compound & space group & method & remark & result \\
\hline
Hf8V & I4/mmm & GGA-PBEsol & - & average DOS within approximately ±0.2 eV of the Fermi level 1.541 states/eV per atom \\
RuRhAl$_4$ & No. 65 & mBEEF & doubtful: it includes the strain energy of another functional's geometry & E$_{form}$ -0.83 eV atom⁻¹ \\
AgTmS$_2$ & No. 166 & LDA (VWN) & - & average DOS within approximately ±0.2 eV of the Fermi level 3.645 states/eV per atom; avg. Fermi velocity v$_F$ 0.546 10⁵ m/s; spin polarization around the Fermi energy -86.87 %; largest atomic spin magnetic moment 1.514 μ_B \\
BeMg$_2$Te$_2$Se & No. 8 & r²SCAN & - & bulk modulus B$_0$ 45 GPa \\